Calculated properties

Within DFT-PBEsol, the band of the bend of SiH bonded to three Si (4 modes per cell) at the reacting site before the step SiH3Cl(g) → SiH3* + Cl* (at two bonded surface atoms (bare Si and bare Si)) on otherwise hydrogen-terminated Si(110) surface (cell area 1.3 nm²) (remark: not checked against measurements) is found to have an infrared intensity I⊥ (per cell, field perpendicular to the surface plane) of 1.4 km/mol.

Within rev-vdW-DF2, the band of the antisymmetric deformation of CH3 bonded to Si (2 modes per cell) at the reacting site after the step SiH3CH3(g) → SiH2CH3* + H* (at two bonded surface atoms (bare Ge and bare Ge)) on otherwise hydrogen-terminated Ge(110) surface (cell area 1.4 nm²) (remark: not checked against measurements; the product may have lower forms) is found to have an infrared intensity I⊥ (per cell, field perpendicular to the surface plane) of 1.1 km/mol.

Within HSE06-D3(BJ), the band of the Al-O stretch of OH bonded to two Al (mixed with the motion of the slab's own bonds; one mode per cell) at the reacting site after the step O-H* + SiMe3Cl → O-SiMe3* + HCl on hydroxylated (0001) surface of α-Al2O3 at a bridging OH coverage of 15.3 nm⁻² (cell area 1.4 nm²) (remark: not checked against measurements; the product may have lower forms; less sure, as it couples to atoms that were held) is found to have an infrared intensity I⊥ (per cell, field perpendicular to the surface plane) of 4.1 km/mol.

The band of the C-H stretch of CH3 bonded to N (the 2nd highest in wavenumber of 4 such; one mode per cell) at the reacting site after the step N-H* + Hf(NEtMe)4 → N-Hf(NEtMe)3* + HNEtMe on (0001) surface of β-Si3N4 bearing 6.0 NH2 and 6.0 NH per square nanometer (cell area 1.5 nm²) was studied in DFT-PBEsol (remark: not checked against measurements; the product may have lower forms; rough, from few k-points), where its in-plane infrared intensity Ix + Iy per cell equals 25 km/mol.

The band of the symmetric C-O stretch of O bonded to C and Hf (mixed with the C-C stretch of C bonded to C and two O; skeletal bend at C bonded to C and two O; one mode per cell) at the reacting site after the step OH* + CF3COOH → O2CCF3* + H2O on hydroxylated monoclinic HfO2(-111) slab carrying 2.3 bridging and 2.3 terminal OH groups per square nanometer (cell area 1.3 nm²) was studied in rev-vdW-DF2 (remark: not checked against measurements; the product may have lower forms), where its infrared intensity I⊥ (per cell, field perpendicular to the surface plane) equals 39 km/mol.

The band of the rock of CH3 bonded to C (mixed with the skeletal bend at C bonded to three C and N; the 4th highest in wavenumber of 4 such; one mode per cell) at the reacting site after the step O-H* + Mo(NtBu)2(NMe2)2 → O-Mo(NtBu)2(NMe2)* + HNMe2 on OH-terminated α-cristobalite SiO2(101) with 4.9 single Si-OH groups per nm² (cell area 1.6 nm²) was studied in DFT-PBEsol (remark: not checked against measurements; the product may have lower forms; less sure, as it couples to atoms that were held; rough, from few k-points), where its in-plane infrared intensity Ix + Iy per cell equals 3.3 km/mol.

The band of the wag of H bonded to two Ga (one mode per cell) at the reacting site after the step H2O(g) → OH* + H* (at an adatom and the nearest rest atom (bare Ga and bare Ga)) on clean GaN(0001)-2×2 with Ga adatoms (cell area 1.0 nm²) was studied in DFT-PBEsol (remark: not checked against measurements; the product may have lower forms; rough, from few k-points), where its in-plane infrared intensity Ix + Iy per cell equals 110 km/mol.

The band of the rock of CH3 bonded to Si (mixed with the antisymmetric Si-C stretch of CH3 bonded to Si; the 3rd highest in wavenumber of 3 such; 2 modes per cell) at the reacting site after the step O-H* + SiMe3(NMe2) → O-SiMe3* + HNMe2 on hydroxylated wurtzite ZnO(0001), with 5.6 bridging OH per nm² (1.1 nm² cell) was studied in r2SCAN+rVV10 (remark: not checked against measurements; the slab has an unscreened polarization field; the product may have lower forms), where its infrared intensity I⊥ (per cell, field perpendicular to the surface plane) equals 0.1 km/mol.

Within r2SCAN+rVV10, the band of the Al-N stretch of NH2 bonded to Al (mixed with the motion of the slab's own bonds; the lower in wavenumber of 2 such; 2 modes per cell) at the reacting site before the step N-H* + Hf(NMe2)4 → N-Hf(NMe2)3* + HNMe2 on NH2/H-terminated AlN(10-10) (one NH2 on each surface Al, one H on each surface N) (cell area 0.9 nm²) (remark: not checked against measurements) is found to have an infrared intensity I⊥ (per cell, field perpendicular to the surface plane) of 1.5 km/mol.

The band of the skeletal bend at CH bonded to two C (mixed with the skeletal bend at C bonded to two C and N; the 3rd highest in wavenumber of 5 such; one mode per cell) at the reacting site after the step aniline → NHPh* + H* (aniline dissociates at a bond to H) on bare (111)-oriented Cu (cell area 0.9 nm²) was studied in DFT-PBEsol (remark: not checked against measurements; the product may have lower forms), where its infrared intensity I⊥ (per cell, field perpendicular to the surface plane) equals 6.2 km/mol.